CHCHO* → C2H2* + O* on Rh(211)
functional: harmonic transition-state theory on RPBE//rev-vdW-DF2
log10 of the forward rate constant in s⁻¹ (200 °C): 1.7
log10 of the forward rate constant in s⁻¹ (300 °C): 3.6
log10 of the forward rate constant in s⁻¹ (400 °C): 4.9
log10 of the backward rate constant in s⁻¹ (300 °C, per site at unit coverages): 1.2

the reaction BHN(C(CH3)(NCH3))(CH3)* → Me-amd* + BH* on Cu(111), Me-amd: N,N'-dimethylacetamidinate
functional: harmonic transition-state theory on optB88-vdW//rev-vdW-DF2
remark: the same calculation in rev-vdW-DF2 missed its lab check on barriers
log10 of the forward rate constant in s⁻¹ (200 °C): 2.0
log10 of the forward rate constant in s⁻¹ (300 °C): 4.0
log10 of the forward rate constant in s⁻¹ (400 °C): 5.3
log10 of the backward rate constant in s⁻¹ (300 °C, per site at unit coverages): 10.1

the reaction Ru(acac)2(CO)2* + O* → Ru(acac)2(CO)* + CO2* on Ru(0001), acac: acetylacetonate
functional: optB88-vdW//rev-vdW-DF2
remark: this method puts whole depositions too far uphill
reaction energy (each species adsorbed separately): 0.13 eV

H-covered Ge(111), reaction Si2H6(g) + H* → Si2H5* + H2(g) (exchange with a surface group; the molecule's Si atom gives one of its own H atoms to the leaving group, and takes the surface's) at a surface Ge atom, 1.25 nm² cell
functional: rev-vdW-DF2//r2SCAN+rVV10
remark: not checked against measurements
adsorption energy before reaction (negative if bound): -0.21 eV
reaction energy (from the separated reactants to the separated products): -0.47 eV
reaction energy (from the separated reactants to the adsorbed products, before desorption): -0.51 eV
desorption energy of the gaseous product: 0.05 eV

solid Al(C3H9As)Br3 (C3H9As has SMILES C[As](C)C), hypothetical P21/m molecular crystal with 2 formula units in the primitive cell, packing taken from the Ga analog
functional: r2SCAN-D4//rev-vdW-DF2
remark: the same calculation in rev-vdW-DF2 missed its lab check on differences between like compounds
static sublimation energy (no vibrations): 95.0 kJ/mol
sublimation enthalpy at 298 K: 90.5 kJ/mol
D4 dispersion part of the static sublimation energy: 45.7 kJ/mol

alpha-aluminum oxide (#167), Ge_Al-V_Al associate, charge -1, spin 1/2, about C1 symmetry, nucleus: O with 3 Al at 1.87 to 1.99 Å, with the most spin
functional: r2SCAN on HSE06 geometries
remark: in a test radical the isotropic part was over 25% off the all-electron value
isotropic ¹⁷O hyperfine coupling a: -92.5 MHz
axial ¹⁷O hyperfine coupling b (A∥ = a + 2b): -110 MHz

monoclinic zirconium dioxide (#14), Be_Zr, minimum-energy configuration at every charge state
functional: HSE06 hybrid DFT
remark: not checked against measurements
relaxation volume (charge -2, Fermi level at the valence band top): 2.9 Å³
relaxation volume (charge -2, Fermi level at the conduction band bottom): 4.1 Å³
slope of the formation energy with tensile biaxial strain in the (001) plane (charge -2, Fermi level at the valence band top): -92 meV/%
slope of the formation energy with tensile strain under uniaxial stress along [100] (charge -2, Fermi level at the valence band top): -103 meV/%

gaseous TiF4⁺, doublet, cation of: titanium tetrafluoride
functional: ωB97X-D3(BJ)
zero-point energy: 0.221 eV
lowest harmonic wavenumber: 50 cm-1
highest harmonic wavenumber: 909 cm-1

beta-silicon nitride, Rh_Si, M_tot = 3 μ_B at q = -2, M_tot = 2 μ_B at q = -3, metastable state at q = -3
functional: HSE06 + one-dimensional multiphonon theory
remark: one charge is never the lowest (negative U); from an extrapolated curve; the repulsion is overstated; such values missed their lab check badly, and real capture can be far faster
direct multiphonon capture cross-section at 300 K (electron capture at charge -2): 5.8e-21 cm²
direct multiphonon capture cross-section at 150 K (electron capture at charge -2): 1.8e-22 cm²
direct multiphonon capture cross-section at 450 K (electron capture at charge -2): 2.9e-20 cm²
direct multiphonon capture coefficient at 300 K (electron capture at charge -2): 8e-14 cm³/s
activation energy of the capture cross-section near 300 K (electron capture at charge -2): 0.11 eV

isolated Pt atom on defective free-standing ML 1T-HfSe2 (one V_Se, upper Se sublayer), adsorbed state for incidence from below
functional: r2SCAN+rVV10
remark: this method missed its lab check
height above the sheet's mid-plane: -0.92 Å

adsorbed NF3 on hydroxylated anatase-TiO2(001), 4.7 terminal OH/nm², coverage 0.78 per nm², reacted: split into NO (with O from the surface, unbound) and 3 × F (on Ti), 3 F-N bonds opened
functional: r2SCAN+rVV10
remark: not checked against measurements; the real surface's reconstruction is left out; other products may be lower
reactive adsorption energy from the gas (negative if exothermic): -4.58 eV

c-silicon, Bi_Si-N_i associate, charge +1, Cs symmetry, atom: the defect's N, with 3 Si as neighbours
functional: r2SCAN meta-GGA
on-site force constant (stiffest axis, with all other atoms held): 36.8 eV/Å²
on-site force constant (middle axis, with all other atoms held): 22.8 eV/Å²
on-site force constant (softest axis, with all other atoms held): 3.27 eV/Å²